- Hf4RhZn (P4/mmm), +3% biaxial strain in the (001) plane, other dimensions held: r2SCAN meta-GGA avg. NN distance r_NN 2.913 Å, minimum first-shell coordination distance d_min of Hf 2.874 Å, distance from Hf to its farthest first-shell neighbor 3.645 Å
- Ba2IrH5 (I4mm): GGA-PBEsol average volume per atom 16 Å^3/atom
- In3AlN3As (Pm): r2SCAN meta-GGA frequency of the lowest Γ-point optical mode (negative values denote imaginary frequencies) 63.24 cm^-1
- tetragonal Si5C3Ge2 (I-4m2), -0.8% biaxial strain parallel to (001): r2SCAN-L average volume per atom 14 Å^3/atom